First-principles data

ωB97M-V//ωB97X-D3(BJ) predicts that the gas-phase dissociation Rh(PF3)⁺ → Rh + PF3⁺ (remark: not checked against measurements; a ground state's spin is unsure; an atom's spin-orbit lowering may be too small) has a dissociation energy at 0 K of 5.91 eV.

r2SCAN+rVV10//rev-vdW-DF2 gives the reaction Ru(C2H4)Cp(CO)2* → RuCp(CO)2* + C2H4* on Ru(10-15) (remark: this method puts whole depositions too far uphill) a Δ_rE for separately adsorbed species of -0.63 eV.

r2SCAN on r2SCAN+rVV10 geometries predicts that a surface Mo atom (bonded to 10 Mo, and to C of the adsorbate; level with the adsorbate-free surface's top heavy atom; one of 2 alike) beside intact adsorbed PhSH on adsorbate-free Mo (110) facet (surface coverage 0.89 nm⁻²) (remark: at best metastable, as a reacted form is lower) has a ground-state partial charge on Mo from Bader analysis of 0.11 e, a Bader charge on core-ionised Mo, counting the hole's positive charge of -0.33 e and a full span of initial-state Mo 3d5/2 XPS shifts within the set of like atoms (highest − lowest) of 0.15 eV.

DFT-PBEsol predicts that oxygen atoms randomly occupying nitrogen lattice sites in trigonal Ta2N (P-3m1) (concentration 18% on the nitrogen sublattice, 6.1 per 100 sites overall) (remark: a cell changed shape, which a film might not allow) has a smallest nearest-neighbour separation between oxygen atoms of 2.82 angstrom, a minimum interatomic distance r_min for O-N pairs of 2.83 angstrom, a minimum interatomic distance r_min for O-Ta pairs of 2.19 angstrom, a smallest nearest-neighbour separation between nitrogen atoms of 2.88 angstrom, a minimum interatomic distance r_min for N-Ta pairs of 2.14 angstrom and a smallest nearest-neighbour separation between tantalum atoms of 2.74 angstrom.

hybrid DFT (HSE06) gives oxygen vacancy (V_O) in amorphous indium gallium zinc oxide with In:Ga:Zn = 1:1:2 (remark: a learned potential made the glass; not checked against measurements; the RPA puts such levels lower in energy; some of its traps are shallow in r2SCAN, and may ionise in a larger cell) a σ of ε(+2/0) over sites of 0.28 eV, a standard deviation of the (+2/0) charge transition level over sites, after any downhill hop in each charge state of 0.35 eV and a σ of the (+2/0) transition level over sites, same site for both charge states of 0.27 eV.

HSE06-D3(BJ)//r2SCAN+rVV10 gives the reaction Ru(tmm)(CO)3 → Ru(tmm)(CO)2* + CO (Ru(tmm)(CO)3 = tricarbonyl(trimethylenemethane)ruthenium) at a full inhibitor layer of butanethiol (bound by BuSH + OH* → C4H9S* + H2O; 3.1 per nm²), less one molecule per cell, on a-Ta2O5 slab with 4.7 surface OH per nm² (surface cell area 1.27 nm²) (remark: not checked against measurements; an unconfirmed saddle; one patch of a glass that a learned potential made; the slab has a lower form) a TS energy relative to separated reactants of 1.21 eV, an energy barrier with respect to the adsorbed state of 2.30 eV and a ΔE_TS, inhibited minus uninhibited surface, each at its best site of 0.56 eV.

DFT (r2SCAN) predicts that diffusion of the Fe_Al-V_Al complex in AlN (path: the lowest for long-range travel within one plane, charge -3) (remark: a rival form or path lies close; the supercell may bias an open shell's anisotropy; not checked against measurements) has a slope of migration energy vs. tensile biaxial strain in the (001) plane of 161 meV/%, a lower limit over orientations of the slope of hopping barrier versus tensile strain, uniaxial loading along [100] of 8 meV/% and a (∂E_m/∂ε)_max over orientations, uniaxial stress along [100], tension positive of 156 meV/%.

PBEsol + transition-state theory with r2SCAN vibrations gives the Zr vacancy on Si-terminated C49 ZrSi2(021) (surface reconstruction not considered) (remark: the same calculation in r2SCAN missed its lab check on pure metals' adatoms; its lowest form is Si vacancy plus Si on Zr's site; a lower path may exist; a lower form of the defect may exist; another, rearranged cut of this plane is lower; this ideal face wouldn't be stable in equilibrium; an unusually large prefactor, for which the harmonic approximation is untested) a log10 of the surface-defect hopping diffusivity in cm²/s at 300 °C, transverse to [100] of -36.0, a log₁₀ δD (surface mass transport, cm³/s, 100 °C, across [100], stoichiometric) of -79.1, a log₁₀ δD (surface mass transport, cm³/s, 300 °C, across [100], stoichiometric) of -54.3 and a log₁₀ δD (surface mass transport, cm³/s, 400 °C, across [100], stoichiometric) of -47.4.